Calculated properties

compound & symmetry & case & functional & remark & result \\
\hline
polar Pca2_1 Hf$_{0.5}$Zr$_{0.5}$O$_{2}$(001) slab between two RuAl(110) electrodes held at the same potential & - & 8 cation planes thick, ordered alloy, CsCl-type RuAl strained to fit the film, abrupt single-domain model, polarization counted from cubic fluorite, with 1/2 O removed and 1/2 F added for each outermost cation at its top interface, polarized toward the top interface & r2SCAN+rVV10 & not checked against measurements & change in electron barrier height at the top interface relative to the stoichiometric interface 0.58 eV \\
pre-reaction complex of the gas-phase insertion TaBr$_{5}$ + SiHCl → Ta(SiHBrCl)Br$_{4}$ & - & calculated as a singlet & ωB97X-D3(BJ) & - & length of the Ta–Br bond that is cleaved in the reaction 2.65 Å; Mayer bond order of the Ta–Br bond broken in the reaction 0.61; tantalum–silicon distance for the bond that the reaction forms 3.22 Å; MBO of the Ta–Si bond that forms in the reaction 0.22; silicon–bromine distance for the bond that the reaction forms 2.46 Å; MBO of the Si–Br bond that forms in the reaction 0.70 \\
Pd on Zr's site in amorphous Ni50Zr50 & - & mean over sites & PBEsol on r2SCAN geometries & the same calculation in r2SCAN missed its lab check; a learned potential made the glass; only 1 site gave a value; sites were chosen for an easy hop of the host's atom & activation energy of the vacancy hop relative to that of Zr itself (difference in barriers minus vacancy binding) 0.60 eV \\
ZnO(10$\bar{1}$0) (wurtzite), hydroxylated, with 3.0 terminal OH/nm², 3.0 bridging OH/nm² and 3.0 H$_{2}$O/nm² & - & O atom (in C5HF6O2; bonded to C, and to Zn of the surface) of reacted hexafluoroacetylacetone (enol) (split into C5HF6O2 (on Zn) and H (on O)), adsorption density 0.75 nm⁻² & r2SCAN on r2SCAN+rVV10 geometries & other products may be lower & Bader charge on O in the ground state -1.20 e; Q$_{Bader}$ of O (final state, incl. core-hole charge) -0.73 e; adsorbate's uptake of Bader electrons in response to core ionisation (overstates the charge transfer) 0.15 \\
a-Ga-Zn-O (cation ratio Ga:Zn = 2:1) & - & O atom (bonded to 2 Ga and 1 Zn; to 2 Ga and 2 Zn without the defect; 2.86 Å from the defect) at an O vacancy (charge +2; the missing O was bonded to 2 Ga and 1 Zn; nearest metals Ga at 2.0 Å, Ga at 2.3 Å, Zn at 2.5 Å, Ga at 3.1 Å and Ga at 3.4 Å) & HSE06 on r2SCAN geometries & such values missed their lab check; a learned potential made the glass; includes a lasting rearrangement of the glass & ¹⁷O quadrupole coupling constant (C_Q) 5.05 MHz \\
amorphous InGaZnO4 of low density (5.24 g/cm³) & - & O atom (neighbours In at 2.11 Å (which has 4 O), In at 2.14 Å (4 O), In at 2.20 Å (5 O), In at 2.32 Å (6 O); 3.58 Å from the defect) at an O vacancy with one H 4.1 Å away (charge 0; as H on metal; the missing O was bonded to 2 In and 1 Zn; the metals nearest to the vacant site are In at 1.8 Å, In at 1.9 Å, Zn at 2.2 Å, Zn at 2.5 Å and In at 3.5 Å) & LAK on r2SCAN geometries & not checked against measurements; a learned potential made the glass; this form is never the stable one in HSE06 & Fermi contact coupling A$_{iso}$ of ¹⁷O -38.9 MHz; principal ¹⁷O HFCC (smallest in magnitude) -31.0 MHz; intermediate-magnitude principal value of the ¹⁷O hyperfine tensor -31.1 MHz; largest-magnitude principal value of the ¹⁷O hyperfine tensor -54.6 MHz \\
α-cristobalite SiO2(101) with 4.9 single silanols per nm² & - & band of the bend of CH bonded to two C and Ru (mixed with the C-C stretch of CH bonded to two C and Ru; the 4th highest in wavenumber of 5 such; 2 modes per cell) at the reacting site before the step O-Ru(C5H5)* + HCOOH → O-Ru(O2CH)* + CpH (earlier: RuCp2 binds at O-H and loses Cp as CpH), 1.6 nm² cell & r2SCAN+rVV10 & - & portion of the band attributable to the stated motion 41 % \\
amorphous In-Ga-Zn oxide (In:Ga:Zn = 1:4:1) & - & O atom (neighbours Ga at 1.86 Å (which has 5 O), Ga at 1.86 Å (3 O); 3.15 Å from the defect) at an O vacancy (charge 0; the missing O was bonded to 3 Ga; nearest metals Ga at 1.5 Å, Ga at 1.7 Å, Ga at 2.5 Å, Ga at 3.3 Å and Ga at 3.5 Å), 1 eV broadening, energy scale calibrated to ZnO's measured peak & r2SCAN with a full core hole & such values missed their lab check; a learned potential made the glass & O K-edge XANES peak energy (peak 5 of 5) 544.8 eV \\
VSi2 & P6222 & interstitial B, under 1 bar each of B2H6 and H2, if no compound forms & DFT-r2SCAN & not checked against measurements; beyond the dilute limit, so only a formal value & log10 of the boron solubility (atoms per host atom) at 800 °C -1.3 \\
gaseous La(vinyl)3 & - & name: trivinyllanthanum & ωB97X-D3(BJ) & - & net atomic charge of lanthanum in the Hirshfeld scheme 0.78 e; Hirshfeld charge on each vinyl ligand -0.26 e \\
a-In-Ga-O (cation ratio In:Ga = 2:1) & - & O atom (bonded to 3 In; 3.82 Å from the defect) at interstitial H (charge -1; as H on metal; nearest metals In at 1.7 Å, In at 2.7 Å, In at 2.9 Å, In at 3.3 Å and In at 3.4 Å) & DFT-r2SCAN & such values missed their lab check; a learned potential made the glass; usually not the lowest form at this charge; includes a lasting rearrangement of the glass & ¹⁷O quadrupole coupling constant (C_Q) 5.09 MHz; asymmetry parameter η of the electric field gradient tensor 0.42 \\
SiH$_{2}$CH$_{3}$/NbSi$_{2}$(10$\bar{1}$2) (Si termination, CH$_{3}$ precoverage 7.8 nm⁻²) & - & lateral cell area: 1.53 nm² & rev-vdW-DF2 & the surface itself rearranges; the layer rearranges into a higher form than its reference, and a lower one may exist; an adsorbed state may be short-lived; may include a further rebuilding of the surface & Bader net charge Q$_{ads}$ -0.51 e; ΔΦ (after minus before adsorption) -0.06 eV; highest unscaled harmonic adsorbate frequency ω$_{max}$ 3050 cm-1 \\